{"compound": "the reaction RuCp2* → Ru(cyclo[CCHCHCHCH])(Cp)* + H* on Ru(0001) precovered with 5.0 O per nm²", "system": "1.59 nm² cell", "method": "r2SCAN+rVV10//rev-vdW-DF2", "remark": "the same calculation in rev-vdW-DF2 missed its lab check on clean surfaces' barriers; any barrier to entering the layer is left out", "transition-state energy relative to the gas-phase reactant [eV]": -1.00}
{"compound": "surface reaction SiH3OC(CH3)(CHC(CH3)(O))_ads → acac_ads + SiH3_ads on Mo(110)", "system": "acac: acetylacetonate", "method": "optB88-vdW//rev-vdW-DF2", "remark": "the same calculation in rev-vdW-DF2 missed its lab check; it probably has a faster way to split", "transition-state energy relative to the gas-phase reactant [eV]": -3.96}
{"compound": "the reaction HCl* → Cl* + H* on Rh(111) precovered with 4.0 Cl per nm²", "system": "1.01 nm² cell", "method": "optB88-vdW//rev-vdW-DF2", "remark": "the same calculation in rev-vdW-DF2 missed its lab check on clean surfaces' barriers; any barrier to entering the layer is left out; the saddle is mainly another motion than the bond's breaking", "transition-state energy relative to the gas-phase reactant [eV]": -0.30}
{"compound": "SiI4(ads) → SiI3(ads) + I(ads) on Si-terminated tetragonal MoSi2(112)", "method": "optB88-vdW//rev-vdW-DF2", "remark": "the same calculation in rev-vdW-DF2 missed its lab check; the saddle is mainly another motion than the bond's breaking", "transition-state energy relative to the gas-phase reactant [eV]": -1.56}